Formula & Symmetry & Theory & Remark & B/G & Longitudinal wave velocity [km s⁻¹] & Transverse speed of sound [km s⁻¹] & v$_m$ [km s⁻¹] & Debye temperature [K] & Amorphous limit of the lattice thermal conductivity [W m⁻¹ K⁻¹] \\
\hline
CaRuGe$_2$ & P2$_1$/m, monoclinic & r2SCAN meta-GGA & metallic, and in good metals electrons carry most of the heat & 2.79 & 4.86 & 2.39 & 2.69 & 296 & 0.73 \\
CaTi$_5$O$_{11}$ & Pnma, orthorhombic & r2SCAN meta-GGA & - & 2.41 & 8.58 & 4.43 & 4.96 & 648 & 1.9 \\
ScCr$_6$Si$_6$ & P6/mmm, hexagonal & r2SCAN meta-GGA & metallic, and in good metals electrons carry most of the heat & 1.50 & 8.59 & 5.10 & 5.65 & 719 & 1.9 \\
YSc$_2$Pt$_9$ & P4/mmm, tetragonal & r2SCAN meta-GGA & metallic, and in good metals electrons carry most of the heat & 2.35 & 4.42 & 2.30 & 2.57 & 303 & 0.78 \\
ScTe$_5$ & Cmcm, orthorhombic & r2SCAN+rVV10 & metallic, and in good metals electrons carry most of the heat & 1.98 & 2.65 & 1.46 & 1.62 & 150 & 0.30 \\
Mg$_5$Zr$_7$ & Cm, monoclinic & r2SCAN meta-GGA & metallic, and in good metals electrons carry most of the heat & 2.16 & 4.83 & 2.58 & 2.89 & 303 & 0.69 \\
orthorhombic SiAs$_2$ & Pbam, orthorhombic & r2SCAN+rVV10 & - & 1.49 & 3.43 & 2.04 & 2.26 & 236 & 0.51 \\
Ca2NiRh4Sb3 & P-4m2 & r2SCAN meta-GGA & metallic, and in good metals electrons carry most of the heat & 3.71 & 4.53 & 2.02 & 2.28 & 251 & 0.65 \\
Be$_4$TeO$_7$ & F$\bar{4}$3m, cubic & r2SCAN meta-GGA & - & 1.64 & 9.31 & 5.40 & 5.99 & 855 & 2.6 \\
Ni15Al4As & P4/mmm & r2SCAN meta-GGA & metallic, and in good metals electrons carry most of the heat & 2.01 & 6.49 & 3.55 & 3.96 & 530 & 1.5 \\
BaMn$_2$O$_4$(O$_2$)$_2$ & Fddd, orthorhombic & r2SCAN meta-GGA & - & 1.94 & 4.68 & 2.59 & 2.89 & 362 & 0.97 \\
Hf$_3$CuSi$_3$ & C2/m, monoclinic & r2SCAN meta-GGA & metallic, and in good metals electrons carry most of the heat & 1.60 & 5.44 & 3.18 & 3.53 & 416 & 1.0 \\